Calculated properties

LDA run on TaRuCoGa [F-43m, #216], +1% biaxial strain in the (111) plane finished: total magnetic moment per atom = 0.18 Bohr magnetons per atom